According to harmonic transition-state theory on optB88-vdW//rev-vdW-DF2, the reaction CHCHCCHCHCHCC* → CHCCHCHCHCC* + CH* on Rh(100) (remark: the same calculation in rev-vdW-DF2 missed its lab check on barriers) has a log10 of the forward rate constant in s⁻¹ at 200 °C of 0.6, a log10 of the forward rate constant in s⁻¹ at 300 °C of 2.9, a log10 of the forward rate constant in s⁻¹ at 400 °C of 4.5 and a log10 of the reverse rate constant in s⁻¹ at 300 °C, per site at unit coverages of -2.0.